Simulation summary

WB3 (space group P-6m2, No. 187) was studied in r²SCAN, where its formation energy equals -0.27 eV/atom.
SrLa9Al2N8 (space group P4mm, No. 99) was studied in r²SCAN, where its formation energy equals -1.27 eV/atom.
CdIn2GeN4 (space group Pc) was studied in r²SCAN, where its formation energy equals -0.09 eV/atom.
Hf3Cd4B4 (space group R-3m, No. 166) was studied in r²SCAN, where its formation energy equals -0.61 eV/atom.
Within r²SCAN, Pd2Cu9Au2Zn3Sb2 (space group P4mm, No. 99) is found to have a formation energy of -0.13 eV/atom.
HfTa2O7 (space group Ima2, No. 46) was studied in r²SCAN, where its formation energy equals -3.27 eV/atom.
Ni15O14 (space group C2/m) was studied in r²SCAN, where its formation energy equals -1.09 eV/atom.
NbMoNi3Si (space group P63mc, No. 186) was studied in r²SCAN, where its formation energy equals -0.42 eV/atom.